First-principles data

## tetragonal AlNaH4 (101), thickness t = 13.5 Å
DFT (PBEsol) results
VBM depth below vacuum: 5.41 eV

## ScOCl, sheet
rSCAN results
computed largest energy gap near the Fermi level: 4.797 eV
computed energy separation between the highest filled and lowest empty states: 4.797 eV

## CsRhSe2 [R3m]
MACE-MPA-0 (machine-learned potential) results
atomic volume: 26.5 Å³/atom

## Sn2SrSe3 (10-10) [No. 164], thickness t = 11.1 Å
SevenNet-0 (machine-learned potential) results
surface energy γ: 0.31 J/m2